Computed values

Crystal	Space group	experiment	Functional	Theoretical band gap [eV]
Zr2TiVC4 (zirconium titanium vanadium carbide)	#160	-	HSE06	0.00
GaS (gallium monosulfide)	#58	GaS (β): band gap = 2.5 eV (indirect)	HISS	3.00